Computed values

r2SCAN + spin-orbit coupling gives PtSO4 [Cc, no. 9] a valence-band spin-splitting energy of 34 meV, a coefficient α of the SOC-induced valence-band spin splitting of 0.21 eV Å and a magnitude of the conduction-band spin splitting of 1 meV.
r2SCAN + spin-orbit coupling predicts that GaAuBrCl3 [P1, no. 1] has a valence-band spin-splitting energy of 15 meV, a magnitude of the conduction-band spin splitting of 0.00 meV and a coefficient α of the linear-in-k spin splitting in the conduction band of 0.07 eV Å.
r2SCAN + spin-orbit coupling predicts that ScRbP2S7 [C2, no. 5] has a valence-band spin-splitting energy of 0.00 meV and a magnitude of the conduction-band spin splitting of 1 meV.
r2SCAN + spin-orbit coupling predicts that CH6GeI3N3 [P2_1/c, no. 14] has a valence-band spin-splitting energy of 0.00 meV, a coefficient α of the SOC-induced valence-band spin splitting of 0.00 eV Å, a magnitude of the conduction-band spin splitting of 0.00 meV and a coefficient α of the linear-in-k spin splitting in the conduction band of 0.00 eV Å.
r2SCAN + spin-orbit coupling predicts that AlBaIO6 [P312, no. 149] has a valence-band spin-splitting energy of 28 meV and a magnitude of the conduction-band spin splitting of 0.00 meV.
r2SCAN + spin-orbit coupling predicts that NaRb2SbCl6 [Fm-3m, no. 225] has a valence-band spin-splitting energy of 0.00 meV, a coefficient α of the SOC-induced valence-band spin splitting of 0.00 eV Å, a magnitude of the conduction-band spin splitting of 0.00 meV and a coefficient α of the linear-in-k spin splitting in the conduction band of 0.00 eV Å.
r2SCAN + spin-orbit coupling gives RbH2AsO3Se [Cm, no. 8] a valence-band spin-splitting energy of 29 meV, a coefficient α of the SOC-induced valence-band spin splitting of 0.19 eV Å, a magnitude of the conduction-band spin splitting of 0.00 meV and a coefficient α of the linear-in-k spin splitting in the conduction band of 0.11 eV Å.
r2SCAN + spin-orbit coupling predicts that SnPO3F [P2_1/c, no. 14] has a valence-band spin-splitting energy of 0.00 meV, a coefficient α of the SOC-induced valence-band spin splitting of 0.00 eV Å, a magnitude of the conduction-band spin splitting of 0.00 meV and a coefficient α of the linear-in-k spin splitting in the conduction band of 0.00 eV Å.
r2SCAN + spin-orbit coupling gives 4M-YSeF a valence-band spin-splitting energy of 0.00 meV, a coefficient α of the SOC-induced valence-band spin splitting of 0.00 eV Å, a magnitude of the conduction-band spin splitting of 0.00 meV and a coefficient α of the linear-in-k spin splitting in the conduction band of 0.00 eV Å.
r2SCAN + spin-orbit coupling predicts that CeS3 [P2_1/m, no. 11] has a valence-band spin-splitting energy of 0.00 meV, a coefficient α of the SOC-induced valence-band spin splitting of 0.00 eV Å, a magnitude of the conduction-band spin splitting of 0.00 meV and a coefficient α of the linear-in-k spin splitting in the conduction band of 0.00 eV Å.
r2SCAN + spin-orbit coupling predicts that MgBr2·2H2O [C2/m] has a valence-band spin-splitting energy of 0.00 meV, a coefficient α of the SOC-induced valence-band spin splitting of 0.00 eV Å, a magnitude of the conduction-band spin splitting of 0.00 meV and a coefficient α of the linear-in-k spin splitting in the conduction band of 0.00 eV Å.
r2SCAN + spin-orbit coupling gives TaOBr2Cl [C2/m] a valence-band spin-splitting energy of 0.00 meV, a coefficient α of the SOC-induced valence-band spin splitting of 0.00 eV Å, a magnitude of the conduction-band spin splitting of 0.00 meV and a coefficient α of the linear-in-k spin splitting in the conduction band of 0.00 eV Å.
r2SCAN + spin-orbit coupling gives CS2 [Cmce] a valence-band spin-splitting energy of 0.00 meV, a coefficient α of the SOC-induced valence-band spin splitting of 0.00 eV Å, a magnitude of the conduction-band spin splitting of 0.00 meV and a coefficient α of the linear-in-k spin splitting in the conduction band of 0.00 eV Å.
r2SCAN + spin-orbit coupling gives GaZrSbO6 [P42nm] a valence-band spin-splitting energy of 0.00 meV and a magnitude of the conduction-band spin splitting of 0.00 meV.
r2SCAN + spin-orbit coupling gives C6H14Cl2N2O2Zn [P-1, no. 2] a valence-band spin-splitting energy of 0.00 meV, a coefficient α of the SOC-induced valence-band spin splitting of 0.00 eV Å, a magnitude of the conduction-band spin splitting of 0.00 meV and a coefficient α of the linear-in-k spin splitting in the conduction band of 0.00 eV Å.
r2SCAN + spin-orbit coupling gives RbLiSiAs2 [C2/m] a valence-band spin-splitting energy of 0.00 meV, a coefficient α of the SOC-induced valence-band spin splitting of 0.00 eV Å, a magnitude of the conduction-band spin splitting of 0.00 meV and a coefficient α of the linear-in-k spin splitting in the conduction band of 0.00 eV Å.
r2SCAN + spin-orbit coupling gives BiLaO4 [P2_1/c, no. 14] a valence-band spin-splitting energy of 0.00 meV, a coefficient α of the SOC-induced valence-band spin splitting of 0.00 eV Å, a magnitude of the conduction-band spin splitting of 0.00 meV and a coefficient α of the linear-in-k spin splitting in the conduction band of 0.00 eV Å.
r2SCAN + spin-orbit coupling predicts that Mg(OH)Cl [P63mc] has a valence-band spin-splitting energy of 0.00 meV and a magnitude of the conduction-band spin splitting of 0.00 meV.
r2SCAN + spin-orbit coupling predicts that Mg2O5S [C2/m, no. 12] has a valence-band spin-splitting energy of 0.00 meV, a coefficient α of the SOC-induced valence-band spin splitting of 0.00 eV Å, a magnitude of the conduction-band spin splitting of 0.00 meV and a coefficient α of the linear-in-k spin splitting in the conduction band of 0.00 eV Å.
r2SCAN + spin-orbit coupling predicts that ordered K0.5Na0.5CdBr3 [R3, no. 146] has a valence-band spin-splitting energy of 43 meV and a magnitude of the conduction-band spin splitting of 0.00 meV.
r2SCAN + spin-orbit coupling gives TaBO4 [I4_1/amd, no. 141] a valence-band spin-splitting energy of 0.00 meV, a coefficient α of the SOC-induced valence-band spin splitting of 0.00 eV Å, a magnitude of the conduction-band spin splitting of 0.00 meV and a coefficient α of the linear-in-k spin splitting in the conduction band of 0.00 eV Å.
r2SCAN + spin-orbit coupling gives Ti2Zn2SrO7 [Imm2, no. 44] a valence-band spin-splitting energy of 1 meV and a magnitude of the conduction-band spin splitting of 0.00 meV.
r2SCAN + spin-orbit coupling predicts that In3AgAs2S2 [P-4m2, no. 115] has a valence-band spin-splitting energy of 2 meV, a coefficient α of the SOC-induced valence-band spin splitting of 0.43 eV Å, a magnitude of the conduction-band spin splitting of 2 meV and a coefficient α of the linear-in-k spin splitting in the conduction band of 0.48 eV Å.
r2SCAN + spin-orbit coupling gives MgP2 [P4_32_12, no. 96] a valence-band spin-splitting energy of 13 meV and a magnitude of the conduction-band spin splitting of 0.00 meV.